La3CuGe3 (Imm2); HISS; DOS near EF (about ±0.2 eV) 0.705 states/eV per atom
Pt2P3N (P21); r2SCAN; shortest Pt nearest-neighbour distance 2.321 Å; longest Pt bond length in the first coordination shell 2.410 Å
TiWCu (I4mm); MS0; formation energy 0.20 eV atom⁻¹
AuPS2 (Cm); r²SCAN+D4; V/N 21.8 A^3/atom